With GW (G0W0 from r2SCAN), we obtain for tetragonal BaY2PtO5 (#127) a theoretical direct gap E_g^dir of 4.36 eV, a VBM quasiparticle weight Z of 0.77, a quasiparticle weight at the conduction band minimum of 0.83, a theoretical electronic band gap E_g with SOC included of 4.12 eV and a theoretical lowest direct energy gap with spin–orbit effects of 4.20 eV.

Calculations on monoclinic CsCm2Ti2NbO10 (#8) with r2SCAN shifted to the HSE06 gap yield a direct absorption edge (α = 1 μm⁻¹) of 4.29 eV, a theoretical absorption onset energy minus bandgap of 1.16 eV, a direct absorption edge (α = 10 μm⁻¹) of 4.95 eV, a direct absorption coefficient at 589 nm of 0.00 per μm and an ideal solar cell efficiency for a 0.5 μm thick absorber with direct absorption only of 0.6 %.

With r²SCAN, we obtain for tetragonal La2Cd2AsPO2 (#99) a m* of holes parallel to the (001) plane of 0.35 m_0 and a m_h* (∥ c) of 1.7 m_0.

With r2SCAN+rVV10, we obtain for Na2CdPuSe4 (P2/m) a nearest-neighbour Pu–Se distance of 2.81 angstrom, a nearest-neighbour Cd–Se distance of 2.84 angstrom and a nearest-neighbour Na–Se distance of 2.93 angstrom.

With r²SCAN, we obtain for apatite-type Sr10(PO4)6S a shear modulus of 41.1 GPa, a modulus of elasticity of 105 GPa, a Poisson ratio (ν) of 0.28, a ρ_calc of 4.07 g cm⁻³, a bulk modulus B of 77.4 GPa and an A_U of 0.03.

With r²SCAN, we obtain for hexagonal CePdAs (#194) a Fermi-level density of states of 0.14 per eV per atom.

With r2SCAN+rVV10 shifted to the HSE06 gap, we obtain for monoclinic Sc2Cl3 (scandium sesquichloride) (#12) a long-wavelength refractive index of 2.63, a high-frequency dielectric constant of 6.92, an optical constant n at 589 nm of 1.70, a Δn (long-wavelength limit) of 0.109, a birefringence at a wavelength of 589 nm of 0.411 and a direct absorption edge (α = 1 μm⁻¹) of 1.26 eV.

Calculations on monoclinic TbFeGe2 (#11) with r²SCAN yield a bare plasma frequency ω_pl of 2.85 eV, a root mean square (RMS) electron velocity on the Fermi surface of 3.43 ×10⁵ m/s, a ρ·λ of 22.0 ×10⁻¹⁶ Ω m², a lowest plasma frequency ω_p of 1.82 eV, a largest principal plasma frequency of 3.84 eV and a ρλ product along the best axis of 12.2 ×10⁻¹⁶ Ω m².

With r²SCAN, we obtain for monoclinic AlPO4 (aluminum phosphate) (#5) a pressure coefficient of the band gap dE_g/dP of 93.2 meV/GPa, a theoretical dE_g/d ln V of -0.99 eV, a theoretical volume deformation potential of the minimum direct band gap of -0.91 eV and a bulk modulus B of 10.6 GPa. Experiment gives AlPO4 (berlinite, P3121) a bulk modulus of 36 GPa (single crystal, isothermal, pressure derivative assumed 4, static compression).

With r²SCAN, we obtain for CrTa3S6 (P6322) an absolute local spin moment on Cr including SOC of 2.90 μB and a net spin magnetic moment including spin–orbit interaction of 3.05 μB per formula unit.

Calculations on hexagonal Zr3NiAu2Al3 (#189) with r²SCAN yield an interband part of Im ε(ω) at a photon energy of 0.5 eV of 39, an interband part of Im ε(ω) at a photon energy of 0.75 eV of 55, an interband part of Im ε(ω) at a photon energy of 1 eV of 51, an interband part of Im ε(ω) at a photon energy of 1.25 eV of 33, an interband part of Im ε(ω) at a photon energy of 1.5 eV of 24 and an interband part of Im ε(ω) at a photon energy of 2 eV of 24.

With r²SCAN, we obtain for orthorhombic YMnAlS4 (#74) an average Y Bader charge of 2.03 e, an average Mn Bader charge of 1.30 e, an average Al Bader charge of 2.34 e and an average S Bader charge of -1.42 e.

Calculations on CrP4O12 (C2/c) with r2SCAN+U yield a theoretical band gap of 0.00 eV.

With r²SCAN, we obtain for tetragonal Ta2VMn (#123) a nearest-neighbour Ta–Mn distance of 2.69 angstrom and a nearest-neighbour Ta–V distance of 2.69 angstrom.

With r²SCAN, we obtain for tetragonal Mg6Pd2Au (#136) a spectral width of the hyperbolic regime of 0.00 eV and an average interband ε₂ between 800 and 2500 nm of 56.

With r2SCAN+rVV10, we obtain for orthorhombic CsAgPuS3 (#63) a DOS effective mass m_d* of the conduction band of 6.5 m_0, a conduction band effective density of states N_c at 300 K of 4.2e+20 cm⁻³, an energy of the next same-spin conduction band above the lowest conduction band of 0.00 eV, a ΔE from CBM to opposite-spin CBM of 1.32 eV, an effective hole mass of 1.8 m_0 and a valence band DOS mass of 1.9 m_0.